Computed values

wz-ZnS with a cation-site Ca concentration of 16.7%, no applied stress, one SQS realization with cell contents Zn<sub>40</sub>Ca<sub>8</sub>S<sub>48</sub>, uniformly poled (one domain)
functional: PBEsol
remark: not checked against measurements; functionals disagree widely
piezoelectric strain coefficient d33,f of a laterally clamped film, along c: 8.76 pm/V

Al solute at the CSL-matched Mo(110)‖Ru(0001) interface, solute coverage 1 atom per 1.05 nm², 15:16 coincidence cell, 24.7° rotation, Ru strained 3% and 0.9%
functional: PBEsol
remark: the same calculation in r2SCAN missed its lab check; an idealized interface, with no sites tried inside the Ru
Rice-Wang embrittlement energy per solute atom, signed negative for embrittlers and positive for cohesion enhancers, solute ending up on the Ru fracture surface: 0.08 eV

Zr-doped rutile TiO<sub>2</sub> (1 Zr replacing Ti in 8 formula units), (110) film clamped to the lattice of RuO2, space group C2, the ideal rutile cell's axes a ≤ b, single domain at 0 K and fixed strain
functional: LDA
remark: the same calculation in r2SCAN+rVV10 missed its lab check; functionals give different space groups; for one orientation of the dopants; the field probably drives it into or near another form; the cell is polar, so this may be a frozen ferroelectric's response; r2SCAN+rVV10 missed a lab check of how strain shifts anatase's soft mode; undoped rutile TiO2 comes out much too soft
through-thickness polarization induced by a 1 MV/cm field (polarity with the stronger response): 24.11 μC/cm²
stored energy density U (E = 1 MV/cm, out of plane, softer polarity): 12.55 J/cm³

amorphous In-Ga-Zn oxide (In:Ga:Zn = 10:1:1), Ga atom (bonded to 4 O at 1.81 to 1.87 Å), defect-free, quenched sample 4
functional: HSE06 on r2SCAN geometries
remark: such values missed their lab check; a learned potential made the glass
⁷¹Ga C_Q: 8.6 MHz

free-standing Hf<sub>0.5</sub>Zr<sub>0.5</sub>O<sub>2</sub> slab (parent phase: polar orthorhombic Pca21, orientation: (011), cation layers: 8), polar axis c, Hf and Zr in alternate planes, at +3% biaxial strain, with 1 × (OH⁻ added on the positive face and H⁺ added on the negative face) per 40 Å² cell
functional: r2SCAN+rVV10
remark: not checked against measurements; sensitive to the arrangement of H
vacuum level on the side the polarization points toward minus that on the opposite side: 1.76 eV

bare W(110), reaction Hf(NMe2)4 → C8H23HfN4* + H* (by C-H scission; Hf(NMe2)4 = tetrakis(dimethylamido)hafnium) at a full inhibitor layer of hexanethiol (bound by HexSH → C6H13S* + ½ H2; 6.1 per nm²), 1.48 nm² cell, gas at 10 Pa
functional: transition-state theory on optB88-vdW//r2SCAN+rVV10
remark: not checked against measurements; from a constrained structure, not a true saddle; the final products' energy is unknown; the inhibitors move aside, over an unknown barrier; with estimated vibrations
log10(r<sub>net</sub> / s⁻¹) per site at 150 °C, competing reactions neglected: -132.6
log10(r<sub>net</sub> / s⁻¹) per site at 250 °C, competing reactions neglected: -108.5
log10(r<sub>net</sub> / s⁻¹) per site at 350 °C, competing reactions neglected: -92.2

TiO<sub>2</sub> in the rutile structure with Al on 2 of the Ti sites and 1 O site left vacant in 16 formula units, most stable of the arrangements considered, (101) epilayer, +1% equibiaxial strain, symmetry P1, directions of the ideal rutile lattice, one domain at 0 K, strain held constant
functional: LDA
remark: the same calculation in r2SCAN+rVV10 missed its lab check; the rutile cell can't hold a distortion that may lower it; for one orientation of the dopants; the cell is polar, so this may be a frozen ferroelectric's response; undoped rutile TiO2 comes out much too soft
out-of-plane dielectric constant between fields of ±1 MV/cm: 192
out-of-plane ΔP at 1 MV/cm (stiffer polarity): 14.95 μC/cm²
dielectric energy storage density under 1 MV/cm perpendicular to the film for the stiffer field sign: 5.53 J/cm³

rock-salt TiN in Fm-3m, F migration by the interstitial mechanism, path: the lowest for long-range travel
functional: RPBE
remark: not checked against measurements
ΔP<sub>min</sub>, lowest principal value of the transition-state elastic dipole tensor less the orientational average of the ground-state one (P > 0 for expansion): -16.0 eV
second-largest eigenvalue of the migration dipole tensor P<sub>sad</sub> − ⟨P<sub>gs</sub>⟩, ground state averaged over its orientations, positive sign for dilation: 8.7 eV
maximum eigenvalue of the elastic dipole difference P<sub>saddle</sub> − ⟨P<sub>gs</sub>⟩, with ⟨ ⟩ the average over orientations (positive = expansive): 18.5 eV